First-principles data

Compound; Symmetry; System; Functional; Density of states within about 0.2 eV of the Fermi energy [states/eV per atom]
Sc3As2S; -; (010)-oriented film, around 8 Å in thickness; BEEF-vdW; 0.296
VCr5; Cmmm; (010) surface, 12.0 Å film; rev-vdW-DF2; 0.832